rev-vdW-DF2//r2SCAN+rVV10 predicts that the reaction O-H* + ZrCl4 → O-ZrCl3* + HCl (first ligand exchange) on α-cristobalite SiO2(101) with 4.9 Q3 silanols (single Si-OH) per nm² (surface supercell of 1.63 nm²) (remark: r2SCAN+rVV10 missed its lab check on barriers; a lower path may exist; the saddle may be that of another motion) has an Ea from the adsorbed state of 0.58 eV, a ΔE‡ measured from the infinitely separated reactants of -0.36 eV, a reverse barrier from an intermediate of 0.29 eV and an overall kinetic barrier for reaction and desorption (largest cumulative climb between any state and a later one) of 0.65 eV. r2SCAN+SOC gives Na2Tl [C2221] (r2SCAN structure, axes a < c < b) (remark: its Fermi surface is small, so slight doping could change this greatly) a specific Sharvin conductance, (111) plane of 0.0519 ×10¹⁵ S/m². r2SCAN meta-GGA gives As on N's site in GaAl7N8 [Cm] (an ordered alloy, on the 2a site with 3 Al + 1 Ga neighbours at a mean 1.91 Å) (remark: the spin is unsure) an unpaired electron count at charge +6 of 0.0, an unpaired electron count at charge +2 of 2, an unpaired electron count at charge +1 of 1, an unpaired electron count at charge 0 of 0.0 and a local magnetic moment on the As atom in charge state +2, within its PAW sphere of 0.54 μB. rev-vdW-DF2//r2SCAN+rVV10 predicts that the reaction Ru(C6H6)(chd) → C12H13Ru* + H* (by C-H scission; Ru(C6H6)(chd) = (benzene)(1,3-cyclohexadiene)ruthenium) at a full inhibitor layer of butanethiol (bound by BuSH → C4H9S* + ½ H2; 5.7 per nm²), less one molecule per cell, on clean (0001) surface of ruthenium (supercell area of 1.57 nm²) (remark: not checked against measurements; an unconfirmed saddle) has a transition-state level, with the zero of energy at the separated reactants of 1.17 eV, an activation barrier relative to the adsorbed state of 1.72 eV and a change in transition-state energy on inhibition, inhibited minus uninhibited, most favourable site on each surface of 3.79 eV. rev-vdW-DF2 on r2SCAN+rVV10 geometries predicts that an isolated Hf atom on suspended single-layer h-BN containing a hexavacancy whose 6 edge atoms are each passivated by one H (remark: the same calculation in r2SCAN+rVV10 missed its lab check) has an ETS (through-sheet penetration, free atom = 0) of -0.75 eV and a transition-state energy for passing through the sheet, relative to an adatom on the pristine sheet of 0.02 eV. HSE06 hybrid DFT gives the point defect Ta_Li in rhombohedral lithium niobate [R3c, no. 161] (remark: spin-orbit coupling matters here, and is left out; less sure for a partly filled d or f shell; the host's gap is unsure) a (4+/3+) transition level above the valence band of 4.13 eV, a (4+/3+) transition level below the conduction band of 1.10 eV, a (3+/2+) triple donor level above the valence band of 4.55 eV and a (3+/2+) triple donor level below the conduction band of 0.68 eV. HSE06-D3(BJ)//r2SCAN+rVV10 gives the reaction H* + H* → H2(g) (recombinative desorption) at neighbouring atoms of two dimers in one row (Si-H and Si-H) on otherwise clean Si(001)-2×1, with one Ga atom as the first atom's partner in its dimer (2.36 nm² cell) (remark: not checked against measurements; a bare dimer is flat rather than buckled in some state) a reaction energy to the separated products of 2.06 eV and a ΔE(ads. products), pre-desorption reaction energy of 2.13 eV. a collision-limit estimate on ωB97M(2)//PBE0-D3(BJ) with Lindemann falloff predicts that the gas-phase reaction vtms → Si(CH3)2(CHCH2) + CH3 (vtms: vinyltrimethylsilane, SiC5H12) (remark: not checked against measurements) has a decadic logarithm of the maximum rate coefficient in s⁻¹ at 300 °C in 100 Pa of N2 of -16.3. transition-state theory on r2SCAN+rVV10 gives the reaction Hf(NEtMe)4 → Hf(NEtMe)3* + NEtMe* (Hf(NEtMe)4 = tetrakis(ethylmethylamido)hafnium) at a full inhibitor layer of butanethiol (bound by BuSH → C4H9S* + ½ H2; 6.1 per nm²) on clean (111) surface of copper (in-plane cell area 1.48 nm², pressure of the gas 10 Pa) (remark: not checked against measurements; a higher saddle may lie on the way; a surface atom is drawn up, over an unknown barrier; from a constrained structure, not a true saddle; includes a rearrangement of the surface; the top may be a constrained point on the way into the layer; with estimated vibrations) a log10(ν / s⁻¹) of the reaction out of the adsorbed state at 250 °C of 12.4 and a base-10 logarithm of the unimolecular rate constant from the adsorbed state in s⁻¹ at 250 °C of -17.2. HSE06 hybrid DFT predicts that an O vacancy near the interface of amorphous HfO2 on amorphous SiO2 (2.7 Å into the amorphous HfO2 from interface 1, total charge 0, reaction: the O vacancy + H2 → 2 H on its cations) (remark: one path at one site in one model; an end point may not be fully relaxed; the path dips below its end; not checked against measurements) has a final-state energy relative to the isolated neutral site and gas-phase H2 of -1.11 eV. CCSD(T)//ωB97X-D3(BJ) predicts that the gas-phase electron-impact dissociative ionization CClBr3 + e⁻ → Br⁺ + CClBr2 + 2e⁻ has a thermochemical threshold Eth(0 K) of 13.93 eV. transition-state theory on r2SCAN-D4//PBE0-D3(BJ) predicts that the gas-phase reaction SiH3(NHMe) → SiH2 + MeNH2 (remark: not checked against measurements; the saddle lies below the separated products) has a log10 of the high-pressure-limit rate constant in s⁻¹ at 200 °C of -16.9, a log10 of the high-pressure-limit rate constant in s⁻¹ at 300 °C of -11.7 and a log10 of the high-pressure-limit rate constant in s⁻¹ at 400 °C of -8.0. r2SCAN-D4//PBE0-D3(BJ) predicts that the gas-phase reaction ReO3(OiPr) → ReO3(OH) + propene (remark: not checked against measurements) has a one-step enthalpic barrier at 298 K of 167.0 kJ/mol. rev-vdW-DF2 predicts that the reaction cyclo[CCCHCHCH]* → CCHCHCHC* on Si-terminated C49-TiSi2(021) (axes a < c < b) (remark: not checked against measurements) has a ΔEr (each adsorbed species calculated separately) of 0.38 eV. optB88-vdW//rev-vdW-DF2 gives MoO2(C2H5)I(ads) on Mo(110) (remark: the same calculation in rev-vdW-DF2 missed its lab check) a formation energy relative to Mo(s), CH4(g), HI(g), H2O(g) and H2(g) of -3.84 eV. HSE06 ΔSCF on r2SCAN+rVV10 geometries predicts that a C atom (bonded to 3 H and C; one of 2 alike) of intact adsorbed iPrOH on pristine monoclinic ZrO2(-111) (surface coverage 0.75 nm⁻²) (remark: not checked against measurements) has a core-level C 1s binding-energy shift (relative to C bonded to 3 H and C in gaseous iPrOH) of -0.27 eV.